Calculations on the GeF2⁺ + O + 2e⁻ channel in electron ionization of gaseous GeOF2 with B2GP-PLYP-D3(BJ)//ωB97X-D3(BJ) (remark: not checked against measurements) yield a thermodynamic energy threshold E_thr at 0 K of 14.45 eV. Calculations on PtAl2 (Fm-3m) (cubic fluorite phase, [100] tensile loading, zero lateral and shear stresses) with r2SCAN (remark: past the first instability in r2SCAN) yield a d(Al–Al) (most elongated Al–Al bond, tensile strain ε = 25%) of 3.687 angstrom, a d(Al–Al) (most elongated Al–Al bond, tensile strain ε = 27.5%) of 3.761 angstrom, a d(Al–Al) (most elongated Al–Al bond, tensile strain ε = 30%) of 3.834 angstrom, a d(Al–Al) (most elongated Al–Al bond, tensile strain ε = 32.5%) of 3.908 angstrom, a d(Al–Al) (most elongated Al–Al bond, tensile strain ε = 35%) of 3.982 angstrom and a d(Al–Al) (most elongated Al–Al bond, tensile strain ε = 37.5%) of 4.056 angstrom. Calculations on polar Pca2₁ Hf0.5Zr0.5O2 containing La on 12.5% of cation sites together with compensating O-site vacancies on 3.12% of O sites (relaxed lattice parameters and positions (zero stress), one Hf14Zr14La4O62 SQS, no configurational averaging) with r2SCAN (remark: not checked against measurements) yield a Hill average of the bulk modulus, KH of 189 GPa and a G_VRH of 79 GPa. With a collision-limit estimate on ωB97M-V//PBE0-D3(BJ), we obtain for the gas-phase reaction Li(OtBu) → Li + OtBu (remark: not checked against measurements) a log10 of the upper limit to the high-pressure-limit rate constant (s⁻¹) at 200 °C of -25.6, a log10 of the upper limit to the high-pressure-limit rate constant (s⁻¹) at 300 °C of -18.2 and a log10 of the upper limit to the high-pressure-limit rate constant (s⁻¹) at 400 °C of -13.0. Calculations on a free-standing (100) film of 6 cation layers cut from monoclinic (P21/c) Hf0.5Zr0.5O2 (Hf and Zr in alternate planes, with 2 H2O taken up on each face per 27 Å² cell) with PBEsol on r2SCAN+rVV10 geometries (remark: not checked against measurements) yield an E_form from bulk monoclinic P21/c and free molecular H2O at 0 K of -70.8 meV per cation. Calculations on the reaction Hf(MeCp)2Me(OMe) → Hf(MeCp)2Me* + OMe* (Hf(MeCp)2Me(OMe) = methoxo(methyl)bis(methylcyclopentadienyl)hafnium) on clean Mo(110) (1.12 nm² slab cell, gas phase at 10 Pa) with transition-state theory on rev-vdW-DF2//r2SCAN+rVV10 (remark: this method missed its lab check on sticking probabilities; a higher saddle may lie on the way; crowded by its periodic images; other bonds change too; the adsorbed molecule has a nearly broken bond; the product can fall back, so it assumes a further step that takes 1 s) yield a log10 of the net rate per site in s⁻¹ at 150 °C, ignoring competing reactions of 3.6, a log10 of the net rate per site in s⁻¹ at 250 °C, ignoring competing reactions of 3.2, a log10 of the net rate per site in s⁻¹ at 350 °C, ignoring competing reactions of 2.9 and a log10 of the net rate per site in s⁻¹ at 450 °C, ignoring competing reactions of 2.6. Calculations on an In atom (bonded to 4 O and 1 H; to 5 O without the defect; 1.92 Å from the defect) at interstitial H (charge -1; as H on metal; nearest metals In at 1.9 Å, In at 1.9 Å, In at 2.8 Å, In at 3.0 Å and In at 3.3 Å) in amorphous In-Ga oxide (In:Ga = 2:1) with r2SCAN (remark: such values missed their lab check, which had only other elements; a learned potential made the glass; usually not the lowest form at this charge; includes a lasting rearrangement of the glass) yield a ¹¹⁵In NMR quadrupolar coupling parameter C_Q of -143 MHz and an electric-field-gradient (EFG) asymmetry η of 0.61. Calculations on the decomposition of surface-bound CH3C(O)NCH to surface-bound CH3C(O)NC and hydrogen adatom on Ru(10-15) with r2SCAN+rVV10//rev-vdW-DF2 (remark: not checked against measurements) yield a reaction energy for separately adsorbed reactants and products of -0.60 eV. With rev-vdW-DF2 on r2SCAN+rVV10 geometries, we obtain for one HF molecule in methylated silica glass (SiCOH) with equal numbers of methyl groups and Si atoms (simulation cell Si22C22O33H66) (remark: not checked against measurements; the glass is a bond-switching model) an E(host + gas) − E(host) − E(free gas) at the most stable site (median of 5 cells) of -0.51 eV. Calculations on the gas-phase reaction SbH2(NHMe) → SbH3 + HN=CH2 with ωB97M-V//PBE0-D3(BJ) (remark: not checked against measurements) yield a one-step activation enthalpy at 298 K of 302.6 kJ mol⁻¹, a ΔG^‡ for one step at 298 K, 1 bar of 305 kJ mol⁻¹, a ΔG^‡ for one step at 500 K, 1 bar of 307 kJ mol⁻¹ and a ΔG^‡ for one step at 700 K, 1 bar of 308 kJ mol⁻¹. Calculations on polar Pca2₁ Hf0.5Zr0.5O2 containing Sc on 12.5% of cation sites together with compensating O-site vacancies on 3.12% of O sites (Hf14Zr14Sc4O62 SQS (one configuration), (001) film, in-plane strain 0% biaxial, single domain, long axis labelled 1, polarization axis labelled 3 with its sense taken from the fluorite parent) with PBEsol (remark: not checked against measurements) yield an elastic stiffness constant C11 of 326 GPa, an elastic stiffness constant C22 of 378 GPa, an elastic stiffness constant C33 of 390 GPa, an elastic stiffness constant C23 of 130 GPa, an elastic stiffness constant C13 of 109 GPa and an elastic stiffness constant C12 of 138 GPa. Calculations on the reaction O-H* + Ru(EtCp)2 → O-Ru(EtCp)* + EtCpH (Ru(EtCp)2 = bis(ethylcyclopentadienyl)ruthenium) at a full inhibitor layer of butylphosphonic acid (bound by BuPO3H2 + OH* → PC4H10O3* + H2O; 3.3 per nm²) on amorphous HfO2 surface with an OH density of 6.7 nm⁻² (surface cell area 1.19 nm²) with rev-vdW-DF2//r2SCAN+rVV10 (remark: not checked against measurements; one patch of a glass that a learned potential made) yield a ΔETS (vs. separated reactants) of 2.97 eV, an activation barrier relative to the adsorbed state of 3.68 eV, an increase in TS energy caused by the inhibitor, relative to the uninhibited surface, each at its best site of 2.15 eV, a final-state energy with products adsorbed, relative to reactants at infinite separation of 2.92 eV and an overall energy change of reaction from isolated reactants to isolated products of 2.04 eV. With HSE06 on r2SCAN geometries, we obtain for an In atom (with a share of the trapped electrons; neighbours O at 2.21, 2.31 and 2.37 Å; nearest metal In at 3.52 Å; 2.91 Å from the defect) at interstitial H (charge -1; as a hydroxyl; nearest metals Ga at 2.4 Å, Zn at 2.7 Å, In at 2.7 Å, In at 2.9 Å and Ga at 2.9 Å) in a-InGaZnO4 (low density, 4.75 g/cc) (remark: such values missed their lab check, which had only other elements; a learned potential made the glass; it may ionize in a larger cell; metals trap two of the electrons, and in HSE06 such forms are almost never as stable as charge +1; the sign means little, as η is near 1) a ¹¹⁵In NMR quadrupolar coupling parameter C_Q of -195 MHz and an electric-field-gradient (EFG) asymmetry η of 0.97. With r2SCAN-D4//ωB97X-D3(BJ), we obtain for gaseous Cu(acac)(C2H4) (name: (acetylacetonato)(ethylene)copper) (remark: not checked against measurements) an adiabatic IP of 7.77 eV. With PBEsol on r2SCAN geometries, we obtain for lanthanum impurity atoms dissolved in Al3Sc (Pm-3m) (chemical potentials bounded by the elemental phases or spontaneous vacancy formation, competing compounds not considered) (remark: the same calculation in r2SCAN missed its lab check) an equilibrium activation energy Q for diffusion via Al vacancies in the Al-rich limit, measured from its lowest-energy site of 5.96 eV and an equilibrium Ea for Al-vacancy-assisted diffusion from the ground-state site, Sc-rich of 2.80 eV. Calculations on the reaction Ta((CH3)3CN)(N(CH3)2)(NH2)* + H* → Ta((CH3)3CN)(NH2)* + HN(CH3)2* on N-terminated ε-TaN(10-11) with rev-vdW-DF2 (remark: this method missed its lab check; the saddle is only one stage's, and another may be higher; a much lower path may exist; DFT didn't follow the whole path) yield a transition-state energy relative to the separately adsorbed reactants of 2.05 eV. With B2GP-PLYP-D3(BJ)//ωB97X-D3(BJ), we obtain for the gas-phase ion-pair formation e⁻ + TaCl4(OSiMe3) → TaCl4⁻ + OSiMe3⁺ (rearranged) + e⁻ (remark: not checked against measurements; a ground state's spin is unsure) a thermodynamic energy threshold E_thr at 0 K of 9.33 eV. Calculations on [10-1](010) slip in TiSi2 (Cmcm) (glide plane in the 1.58 Å interlayer gap, a the shortest and b the longest lattice vector) with r2SCAN yield a magnitude of the slip vector of 5.015 angstrom. Calculations on the reaction O-H* + Ru(acac)3 → O-Ru(acac)2* + Hacac (Ru(acac)3 = tris(acetylacetonato)ruthenium) at a full inhibitor layer of bis(dimethylamino)dimethylsilane (bound by SiMe2(NMe2)2 + H* → SiC4H12N* + C2H7N; 2.1 per nm²) on amorphous SiO2 surface with an OH density of 4.1 nm⁻² (1.45 nm² slab cell, gas phase at 10 Pa) with transition-state theory on rev-vdW-DF2//r2SCAN+rVV10 (remark: not checked against measurements; one patch of a glass that a learned potential made; the slab has a lower form; with estimated vibrations) yield a log10 of the back-reaction rate constant in s⁻¹ at 250 °C of 7.1 and a log10 of the fraction of impinging molecules that react at 250 °C of -34.5. Calculations on the reaction MoOF4 → MoF4* + O* at a full inhibitor layer of butanethiol (bound by BuSH → C4H9* + S* + ½ H2; 2.7 per nm²), less one molecule per cell, on clean W(110) (1.48 nm² slab cell, gas phase at 10 Pa) with transition-state theory on r2SCAN+rVV10 (remark: not checked against measurements; the product can fall back, so it assumes a further step that takes 1 s; with estimated vibrations) yield a log10 of the net rate per site in s⁻¹ at 250 °C, ignoring competing reactions of 2.0, a log10 of the net rate per site in s⁻¹ at 400 °C, ignoring competing reactions of 1.7 and a log10 of the net rate per site in s⁻¹ at 550 °C, ignoring competing reactions of 1.6. Calculations on substitutional Mg on the Zr site next to an O vacancy in monoclinic ZrO2 (P21/c) (most stable configuration of each charge state) with DD-r2SCAN (remark: the supercell may bias an open shell's anisotropy; a doubtful electronic state; not checked against measurements) yield a lowest principal value of the defect elastic dipole, q = -1, Fermi energy at the valence-band maximum (expansion positive) of -5.9 eV, a second-largest principal value of the elastic dipole tensor Pij at q = -1 with the Fermi level at the valence band edge (positive sign for expansion) of -3.3 eV and a largest principal value of the elastic dipole tensor in charge state -1 with the Fermi level at the VBM (positive for lattice expansion) of 3.5 eV. With HISS, we obtain for an N dangling bond (backed by two Si) near the interface of Si3N4 on Si(001) (0.0 Å into the Si from interface 2, total charge +1, reaction: among the atoms of N-H + H in a bond of the channel, a step that breaks Si-H and Si-H and forms Si-Si and N-H) (remark: one path at one site in one model; a more direct path may be much lower; the same calculation in HSE06 missed its lab check) a ΔETS relative to a lone neutral dangling bond, H2 gas and a hole at Ev of Si of -1.93 eV. Calculations on the gas-phase reaction InCl2(NSi2H6) → InCl2 + NSi2H6 (NSi2H6: disilylamido) with PBE0-D3(BJ) (remark: not checked against measurements) yield a ΔH_diss(298 K) of the bond of 297.5 kJ mol⁻¹ and a reaction entropy at 298 K and 1 bar of 185 J/(mol K). With scalar-relativistic MP2, we obtain for an isolated pair of neutral Sb and Cs atoms (lowest electronic state found, relative to the separate atoms) (remark: not checked against measurements) an interaction energy at a separation of 0.45 Å of 5059.4 eV, an interaction energy at a separation of 0.5 Å of 3735.7 eV, an interaction energy at a separation of 0.6 Å of 2085.1 eV, an interaction energy at a separation of 0.7 Å of 1247.6 eV, an interaction energy at a separation of 0.8 Å of 799.5 eV and an interaction energy at a separation of 0.9 Å of 513.0 eV. With r2SCAN + one-dimensional multiphonon theory with HSE06 coupling, we obtain for substitutional Cu on the Ga site in alpha-GaN (spin magnetic moments of 3 and 2 μB in charge states +1 and 0, respectively) (remark: near or past the s-wave limit, so it only shows fast capture; such values missed their lab check badly, and real capture can be far faster) a hole capture cross section by direct multiphonon emission at 300 K for the defect in charge state 0 of 4.8e-15 cm². With optB88-vdW//rev-vdW-DF2, we obtain for the elementary step cyclo[C(CH2CH3)(SiH)CHCHCHCH]* → C5H4Et* + SiH* on CsCl-type RuSi(110) (Ru/Si termination) (remark: the same calculation in rev-vdW-DF2 missed its lab check) an intrinsic activation energy of the surface step, from the adsorbed reactant of 0.64 eV. Calculations on the surface step with line direction [010] on the (100) plane of Ir (Fm-3m) (obtained from the unreconstructed stepped (301) surface with single-layer steps and 5.8 Å terraces) with RPBE on rescaled PBEsol geometries (remark: the same calculation in r2SCAN+rVV10 missed its lab check) yield an energy to form one repeat length of step edge of 426 meV and a step energy per unit length of 109.6 meV/Å. Calculations on scission of AlHI* into AlI* and H* on γ-TiAl(110) terminated by Al with optB88-vdW//rev-vdW-DF2 (remark: the same calculation in rev-vdW-DF2 missed its lab check; no saddle, as the path falls straight to the products) yield an energy barrier of the proposed pathway from the adsorbed reactant of 0.10 eV. With scalar-relativistic MP2, we obtain for an isolated pair of neutral Fe and Mo atoms (lowest electronic state found, relative to the separate atoms) (remark: not checked against measurements; less sure, as one determinant describes the pair poorly; far from CCSD(T), as second order isn't enough) an interaction energy at a separation of 1.3 Å of 10.46 eV, an interaction energy at a separation of 1.4 Å of 1.325 eV, an interaction energy at a separation of 1.5 Å of -2.497 eV and an interaction energy at a separation of 1.6 Å of -2.880 eV. With HISS, we obtain for an interstitial N atom in 4H-SiC (spin magnetic moments of 1 and 0 μB in charge states +2 and +1, respectively) a configuration coordinate displacement ΔQ for the +2/+1 transition of 0.92 amu^½ Å and a largest shift in atomic position between the relaxed +2 and +1 charge states of 0.09 angstrom. With RPBE, we obtain for Ru at the coincidence interface of Cu(111) with C-terminated 3C-SiC(-1-1-1) (one solute atom per 0.72 nm², matched at 13:9 surface cells, rotated by 13.9°, SiC strained by -1.4% and -1.4%) (remark: not checked against measurements; an idealized interface, with no sites tried inside the SiC) a segregation energy at the most stable site, relative to a substitutional site in bulk Cu (negative = favorable segregation) of -0.19 eV. Calculations on a single carbon atom on the (0001) face of cobalt with transition-state theory on r2SCAN+rVV10 with RPBE's prefactor (remark: this method missed its lab check on barriers) yield a k_hop per path along the easiest direction (T = 25 °C) of 2.7e+10 s⁻¹, a k_hop per path along the easiest direction (T = 100 °C) of 8.9e+10 s⁻¹ and a k_hop per path along the easiest direction (T = 250 °C) of 3.6e+11 s⁻¹.